{"formula": "orthorhombic Sc-Hf-Os-Ir compound Sc₃Hf₃Os₄Ir₂", "sg": "Pmm2", "xc": "r²SCAN", "resistivity at 300 K [μΩ cm]": 2.9}
{"formula": "Hf3RuOs2", "sg": "Cmmm", "xc": "r²SCAN", "resistivity at 300 K [μΩ cm]": 4.8}
{"formula": "orthorhombic Ca-Cu-Au compound Ca₂Cu₉Au", "sg": "Pmmm", "xc": "PBEsol", "resistivity at 300 K [μΩ cm]": 6.4}
{"formula": "orthorhombic niobium technetium nickel boride Nb₅TcNi₂B₆", "sg": "Amm2", "xc": "PBEsol", "resistivity at 300 K [μΩ cm]": 31.5}